{"compound": "oxygen interstitial close to the amorphous Al₂O₃/amorphous InGaZn₄O₇ interface", "system": "0.1 Å into the amorphous Al2O3 from interface 1, bonded to 2 O at charge +2, bonded to 2 Al + 3 Zn at charge -2", "method": "r2SCAN meta-GGA", "remark": "one site in one model; one charge is only metastable; the glass itself may hold the carrier; its depth differs with its charge; the same calculation in HSE06 missed its lab check", "+2/+1 CTL referenced to the VBM of amorphous InGaZn₄O₇ [eV]": -0.33}
{"compound": "O vacancy with added S near the amorphous HfO₂/amorphous InGaZn₄O₇ interface", "system": "0.2 Å into the amorphous HfO2 from interface 1", "method": "TASK", "remark": "one site in one model; the passivant doesn't stay bonded at the defect; the defect moves or rebonds away from this site; includes a wider rearrangement of the stack; an unsure charge correction; its depth differs with its charge; the same calculation in HSE06 missed its lab check", "+6/+4 CTL referenced to the VBM of amorphous InGaZn₄O₇ [eV]": 1.57}